wurtzite gallium(III) nitride, (In_Ga + Li_Ga) complex, charge -2 | r2SCAN | Bader charge of N (one atom 3.4 Å from the defect's centre): -1.65 e | Bader charge of Ga (mean over 2 atoms 3.5 Å from the defect's centre): 1.61 e | Bader charge of Ga (one atom 3.9 Å from the defect's centre): 1.62 e | Bader charge of Ga (mean over 2 atoms 4.1 Å from the defect's centre): 1.60 e | Bader charge of Ga (mean over 2 atoms 4.5 Å from the defect's centre): 1.61 e
TiN(111), with a full layer of NH in the places of the next N, surface N atom (bonded to 3 Ti, and to Ti of the adsorbate; level with the adsorbate-free surface's top heavy atom) beside the adsorbed product of the step N-Ti(NEtMe)3* + NH3 → N-Ti(NH2)(NEtMe)2* + HNEtMe (earlier: Ti(NEtMe)4 binds at N-H and loses NEtMe as HNEtMe), coverage 1.08 per nm² | r2SCAN on r2SCAN+rVV10 geometries (remark: an idealized termination; the product may have lower forms) | Bader charge of N (ground state): -1.53 e | Bader charge of N (with the core hole, counting its charge): -1.34 e